First-principles data

Ti2AuC (No. 166); r2SCAN meta-GGA; intrinsic resistivity at 300 K 36.9 uOhm cm